crystal; space group; functional; result
Cs3Co2Cl8; R-3m, no. 166; r²SCAN+U+rVV10; "Co 3d partial density of states at the Fermi level per eV per Co atom 2.46; Cl 3p partial density of states at the Fermi level per eV per Cl atom 0.41"
LaMg8Ni4; I4/mmm, no. 139; r²SCAN; "La 5d partial density of states at the Fermi level per eV per La atom 1.80; La 4f partial density of states at the Fermi level per eV per La atom 0.083; Ni 3d partial density of states at the Fermi level per eV per Ni atom 0.56"
BiSb3; Pmm2, no. 25; r²SCAN+rVV10; "Bi 6s partial density of states at the Fermi level per eV per Bi atom 0.009; Bi 6p partial density of states at the Fermi level per eV per Bi atom 0.069; Sb 5s partial density of states at the Fermi level per eV per Sb atom 0.011; Sb 5p partial density of states at the Fermi level per eV per Sb atom 0.052"
ScV4Al8; I4/mmm, no. 139; r²SCAN; "Sc 3d partial density of states at the Fermi level per eV per Sc atom 0.31; V 3d partial density of states at the Fermi level per eV per V atom 0.38; Al 3p partial density of states at the Fermi level per eV per Al atom 0.12"